Simulation summary

crystal  symmetry  system  method  result
BaSnBi  Immm  119Sn Mössbauer spectrum  r2SCAN+rVV10  δ(Sn) relative to CaSnO3 or SnO2 2.45 mm/s; Sn quadrupole splitting 0.90 mm/s; EFG tensor eigenvalue Vzz for Sn -9.79 ×10²¹ V/m²; η of the EFG at Sn 0.81
YAgSnS3  No. 12  tin-119 Mössbauer spectra  r²SCAN  δ(Sn) relative to CaSnO3 or SnO2 4.03 mm/s; Sn quadrupole splitting -0.56 mm/s; EFG tensor eigenvalue Vzz for Sn 6.59 ×10²¹ V/m²; η of the EFG at Sn 0.32
Cu3SnS4  No. 215  tin-119 Mössbauer spectra  r²SCAN  δ(Sn) relative to CaSnO3 or SnO2 1.64 mm/s; Sn quadrupole splitting 0.00 mm/s
SnP4O12  C2/c  119Sn Mössbauer spectrum  r²SCAN  δ(Sn) relative to CaSnO3 or SnO2 -0.28 mm/s; Sn quadrupole splitting 0.82 mm/s; EFG tensor eigenvalue Vzz for Sn -9.26 ×10²¹ V/m²; η of the EFG at Sn 0.68
Mg5In2Sn2  C2/m  119Sn Mössbauer spectrum  r²SCAN  δ(Sn) relative to CaSnO3 or SnO2 2.11 mm/s; Sn quadrupole splitting 0.45 mm/s; EFG tensor eigenvalue Vzz for Sn -5.06 ×10²¹ V/m²; η of the EFG at Sn 0.66
CuScSnTe3  No. 62  tin-119 Mössbauer spectra  r2SCAN+rVV10  δ(Sn) relative to CaSnO3 or SnO2 3.69 mm/s; Sn quadrupole splitting -0.28 mm/s; EFG tensor eigenvalue Vzz for Sn 3.36 ×10²¹ V/m²; η of the EFG at Sn 0.27
Y6SnAs3S2  No. 12  tin-119 Mössbauer spectra  r²SCAN  δ(Sn) relative to CaSnO3 or SnO2 1.96 mm/s; Sn quadrupole splitting -0.44 mm/s; EFG tensor eigenvalue Vzz for Sn 5.12 ×10²¹ V/m²; η of the EFG at Sn 0.46
La2MnSnO6  R-3  119Sn Mössbauer spectrum  r²SCAN  δ(Sn) relative to CaSnO3 or SnO2 0.20 mm/s; Sn quadrupole splitting -0.10 mm/s; EFG tensor eigenvalue Vzz for Sn 1.24 ×10²¹ V/m²; η of the EFG at Sn 0.01
La3RuAl3Sn2  P-62m  119Sn Mössbauer spectrum  r²SCAN  δ(Sn) relative to CaSnO3 or SnO2 1.93 mm/s; Sn quadrupole splitting 1.52 mm/s; EFG tensor eigenvalue Vzz for Sn -18.3 ×10²¹ V/m²; η of the EFG at Sn 0.00
YAuSnSeS2  Cmcm  119Sn Mössbauer spectrum  r2SCAN+rVV10  δ(Sn) relative to CaSnO3 or SnO2 3.45 mm/s; Sn quadrupole splitting -1.68 mm/s; EFG tensor eigenvalue Vzz for Sn 20.2 ×10²¹ V/m²; η of the EFG at Sn 0.19
Zn2SnCl6  C2/c  119Sn Mössbauer spectrum  r2SCAN+rVV10  δ(Sn) relative to CaSnO3 or SnO2 4.18 mm/s; Sn quadrupole splitting 0.60 mm/s; EFG tensor eigenvalue Vzz for Sn -6.94 ×10²¹ V/m²; η of the EFG at Sn 0.54
BaCu4SnP2  No. 123  tin-119 Mössbauer spectra  r²SCAN  δ(Sn) relative to CaSnO3 or SnO2 2.03 mm/s; Sn quadrupole splitting 0.35 mm/s; EFG tensor eigenvalue Vzz for Sn -4.25 ×10²¹ V/m²; η of the EFG at Sn 0.00
LaRh2Sn2  No. 139  tin-119 Mössbauer spectra  r²SCAN  δ(Sn) relative to CaSnO3 or SnO2 1.70 mm/s; Sn quadrupole splitting -0.71 mm/s; EFG tensor eigenvalue Vzz for Sn 8.53 ×10²¹ V/m²; η of the EFG at Sn 0.00
LaPd4Sn12  No. 204  tin-119 Mössbauer spectra  r²SCAN  δ(Sn) relative to CaSnO3 or SnO2 2.22 mm/s; Sn quadrupole splitting -0.85 mm/s; EFG tensor eigenvalue Vzz for Sn 9.96 ×10²¹ V/m²; η of the EFG at Sn 0.43
Sc3Ag2Sn  No. 65  tin-119 Mössbauer spectra  r²SCAN  δ(Sn) relative to CaSnO3 or SnO2 1.85 mm/s; Sn quadrupole splitting -0.25 mm/s; EFG tensor eigenvalue Vzz for Sn 2.71 ×10²¹ V/m²; η of the EFG at Sn 0.89
In12Ga3Sn  Pmmm  119Sn Mössbauer spectrum  r²SCAN  δ(Sn) relative to CaSnO3 or SnO2 2.83 mm/s; Sn quadrupole splitting -0.19 mm/s; EFG tensor eigenvalue Vzz for Sn 2.20 ×10²¹ V/m²; η of the EFG at Sn 0.54